Simulation summary

When Li3Al3Sb4 (P-42m, No. 111) is calculated with HSE06 with spin-orbit coupling, the calculated Eg is 1.05 eV.

We ran HSE06 hybrid DFT on Ti8Ge15RuO48 (P1, No. 1) and found that its calculated Eg is 2.50 eV.

We ran r²SCAN+U on LiCrF6 (R-3) and found that its calculated Eg is 0.76 eV.

When Sr2TaN3 (C2/c) is calculated with r2SCAN meta-GGA, the calculated Eg is 2.90 eV.

We ran HSE06 hybrid DFT on SrPt4P6 (C2/m) and found that its calculated Eg is 0.64 eV.

We ran HSE06 hybrid DFT on tetragonal BaC2 (I4/mmm) and found that its calculated Eg is 2.87 eV.

We ran HSE06 hybrid DFT on CsBaSb (Pnma, No. 62) and found that its calculated Eg is 1.89 eV.

When AgAu3Sc4O8 (P6_3/mmc, No. 194) is calculated with r2SCAN meta-GGA, the calculated Eg is 2.21 eV.

We ran HSE06 hybrid DFT on TlErZnS3 (Cmcm, No. 63) (remark: 4f levels left out) and found that its calculated Eg is 3.07 eV.

We ran r2SCAN meta-GGA on La2Ti3O9 (I23, No. 197) and found that its calculated Eg is 2.39 eV.

We ran G0W0 with spin-orbit coupling on BiAl(BO3)2 (R-3, No. 148) and found that its calculated Eg is 5.28 eV.

When SrSn3O4 (P-62c, No. 190) is calculated with r2SCAN meta-GGA, the calculated Eg is 2.00 eV.

We ran HSE06 hybrid DFT on Li3CuGa4Si8O24 (P1, No. 1) and found that its calculated Eg is 3.42 eV.

We ran r²SCAN+rVV10 on Ni11Ge3S2 (I4/mmm, No. 139) and found that its calculated Eg is 0.00 eV.

We ran r2SCAN meta-GGA on vaterite-type SmBO3 (C2/c, No. 15) (remark: 4f levels left out) and found that its calculated Eg is 5.65 eV.

When Li2PbO3 (C2/m, No. 12) is calculated with G0W0 with spin-orbit coupling, the calculated Eg is 3.39 eV.